Simulation summary

At the DFT-r2SCAN level, an ordered substitutional alloy with Ga occupying 1/16 of the W sites in tungsten (Im-3m, #229) (W<sub>15</sub>Ga cell in Pm-3m, no net charge, uniaxial-stress tension in [100], other stress components zero) shows a bond length d of the most stretched W–W pair at a tensile strain of 0% of 3.181 Å, a bond length d of the most stretched W–W pair at a tensile strain of 1% of 3.215 Å, a bond length d of the most stretched W–W pair at a tensile strain of 2.5% of 3.266 Å, a bond length d of the most stretched W–W pair at a tensile strain of 5% of 3.352 Å, a bond length d of the most stretched W–W pair at a tensile strain of 7.5% of 3.440 Å and a bond length d of the most stretched W–W pair at a tensile strain of 10% of 3.528 Å.